First-principles data

With DFT-PBEsol, we obtain for Zr8C3N5 (C2/m, No. 12) (C2/m ordering, 46% unlike pairs) a density of electronic states g(E) within roughly 0.4 eV on either side of the Fermi level of 0.269 states/eV per atom and an energy per atom referenced to the Cm atomic arrangement of -4.978 meV atom⁻¹. Calculations on Nb2PtPdSi2 (Pmn21) (+2% biaxial strain in the (001) plane) with DFT-PBEsol yield a density of electronic states g(E) within roughly 0.4 eV on either side of the Fermi level of 0.563 states/eV per atom, an E(ε) − E(0) of 12.65 meV atom⁻¹ and an average in-plane stress (σxx + σyy)/2 (tensile > 0) of 6.830 GPa. With DFT (LDA), we obtain for Pd5In3 (Pbam, No. 55) a density of electronic states g(E) within roughly 0.4 eV on either side of the Fermi level of 0.345 states/eV per atom. With DFT-PBEsol, we obtain for Ba3Au2 (R-3, No. 148) (+1% (0001) biaxial strain) a density of electronic states g(E) within roughly 0.4 eV on either side of the Fermi level of 0.847 states/eV per atom, an E(ε) − E(0) of 0.527 meV atom⁻¹ and an average in-plane stress (σxx + σyy)/2 (tensile > 0) of 0.232 GPa.